First-principles data

Compound	Space group	System	Theory	Computed Eg [eV]
NbW3S8	Cm	uniaxial strain ∥ [010]: -2%	LAK	0.00
NaCuH2S2	Pccm	-0.5% biaxial strain in the (010) plane	HSE03	2.78